First-principles data

Formula & Space group & System & Method & Result \\
\hline
CoNiCuSn & #47 & - & rVV10 & density of states N(E) averaged over approximately E$_F$ ± 0.4 eV 0.840 states/eV per atom \\
Nb$_5$WC$_3$N$_3$ & #156 & - & TPSS & density of states N(E) averaged over approximately E$_F$ ± 0.4 eV 0.363 states/eV per atom \\
TiAg & #123 & - & SG4 & density of states N(E) averaged over approximately E$_F$ ± 0.4 eV 1.203 states/eV per atom; highest Γ-point phonon frequency of the simulation cell 265.6 cm⁻¹ \\
Sc$_2$TiMgN & #123 & - & LDA & density of states N(E) averaged over approximately E$_F$ ± 0.4 eV 0.797 states/eV per atom \\
HfZrMo$_3$Cr & #160 & - & WC & density of states N(E) averaged over approximately E$_F$ ± 0.4 eV 0.671 states/eV per atom; mixing energy relative to Hf$_2$Mo$_3$Cr and Zr$_2$Mo$_3$Cr in the R$\bar{3}$m structure 0.498 meV atom⁻¹ \\
ordered Sc$_4$ZrZn$_{0.5}$Hg$_{0.5}$ & #139 & +1% uniaxial strain along [110] & HSE06 & density of states N(E) averaged over approximately E$_F$ ± 0.4 eV 0.953 states/eV per atom; energy relative to the unstrained structure 0.528 meV atom⁻¹; uniaxial tensile stress (negative in compression) 0.835 GPa \\
Ta$_8$CoSi$_3$ & #89 & - & HSE06 & density of states N(E) averaged over approximately E$_F$ ± 0.4 eV 0.453 states/eV per atom \\
TiMo$_3$S$_4$Te$_4$ & #156 & +1% uniaxial strain along [11-20] & r²SCAN & density of states N(E) averaged over approximately E$_F$ ± 0.4 eV 0.317 states/eV per atom \\
Ca2Au2Ag2Si3Ge & C2 & - & PBEsol & density of states N(E) averaged over approximately E$_F$ ± 0.4 eV 0.291 states/eV per atom; highest Γ-point phonon frequency of the simulation cell 450.0 cm⁻¹; mixing energy relative to CaAuAgGe$_2$ and CaAuAgSi$_2$ in the I$\bar{4}$m2 structure -0.115 meV atom⁻¹ \\
Sr$_2$AgSn & #5 & - & r²SCAN & density of states N(E) averaged over approximately E$_F$ ± 0.4 eV 0.678 states/eV per atom; highest Γ-point phonon frequency of the simulation cell 138.6 cm⁻¹ \\
ordered Ti$_3$ZnAl$_{0.5}$In$_{1.5}$ & #107 & - & r2SCAN+D3(BJ)+SOC & density of states N(E) averaged over approximately E$_F$ ± 0.4 eV 0.816 states/eV per atom \\
Y$_2$HfN$_3$ & #12 & - & WC & density of states N(E) averaged over approximately E$_F$ ± 0.4 eV 0.184 states/eV per atom \\
NbNiSi & P4/nmm & - & LDA & density of states N(E) averaged over approximately E$_F$ ± 0.4 eV 0.675 states/eV per atom \\
Rh$_3$Al & #127 & - & WC+SOC & density of states N(E) averaged over approximately E$_F$ ± 0.4 eV 0.860 states/eV per atom \\
La3ScO & Pm-3m & - & r²SCAN & density of states N(E) averaged over approximately E$_F$ ± 0.4 eV 0.945 states/eV per atom \\
MnGaSn & I4mm & +1.5% biaxial strain in the (001) plane & HISS & density of states N(E) averaged over approximately E$_F$ ± 0.4 eV 0.374 states/eV per atom; maximum local spin moment 4.611 Bohr magnetons \\